First-principles data

[r²SCAN] Sr3Cr2Re2O12 in R3m: magnetization M = 0.2 μ_B/atom
[r2SCAN+rVV10] triclinic Fe2(NH3)2O3 in P-1: magnetization M = 0.0 μ_B/atom
[PBE] Li13Si3 in P2/m: magnetization M = 0.0 μ_B/atom
[r2SCAN+U+rVV10] CoReCl6 in P312: magnetization M = 0.0 μ_B/atom
[r2SCAN+D4] monoclinic P3N3Br8 in Cm: magnetization M = 0.0 μ_B/atom
[r2SCAN+rVV10] TlNbOCl4 in C2: magnetization M = 0.0 μ_B/atom
[r²SCAN] cubic Lu3TlC in Pm-3m: magnetization M = 0.0 μ_B/atom
[r²SCAN] orthorhombic TiIrO4 in Pmmm: magnetization M = 0.0 μ_B/atom
[HSEsol] monoclinic CsTaBr6 (cesium hexabromotantalate(V)) in C2/c: magnetization M = 0.0 μ_B/atom
[PBE] tetragonal Cs2MnCrO4 in I-4: magnetization M = 0.4 μ_B/atom
[HSE06] MgWO4 in P63mc: magnetization M = 0.0 μ_B/atom
[r²SCAN] rhombohedral Cs4CaNi3F12 in R-3m (remark: the magnetic order is undecided): magnetization M = 0.3 μ_B/atom
[PBE] CeCu2P2 in I4/mmm: magnetization M = 0.0 μ_B/atom
[r2SCAN+U] hexagonal BaCoSiO4 (barium cobalt orthosilicate) in P63 (remark: the magnetic order is undecided): magnetization M = 0.0 μ_B/atom
[r²SCAN] cubic Rb2MgHgF6 in Fm-3m: magnetization M = 0.0 μ_B/atom
[HSEsol] tetragonal Na2TlTaTe4 in I-42m: magnetization M = 0.0 μ_B/atom
[r2SCAN+rVV10] tetragonal BeGaAlTe4 in I-4: magnetization M = 0.0 μ_B/atom
[PBE] cubic Pt6Cu2B in Fm-3m: magnetization M = 0.0 μ_B/atom
[r²SCAN] high-temperature hexagonal CsCuCl3 in P63/mmc: magnetization M = 0.2 μ_B/atom
[PBE] tetragonal ZrPt4 in I4/m: magnetization M = 0.0 μ_B/atom
[HSE06] tetragonal Ag5Cl7 in I4/mmm: magnetization M = 0.0 μ_B/atom
[r2SCAN+D4] hexagonal Ge2Sb2Te4Se: magnetization M = 0.0 μ_B/atom
[PBE] tetragonal YRe4B4 in P42/n: magnetization M = 0.0 μ_B/atom
[r2SCAN+rVV10] rhombohedral LaAcTe2 in R-3m: magnetization M = 0.0 μ_B/atom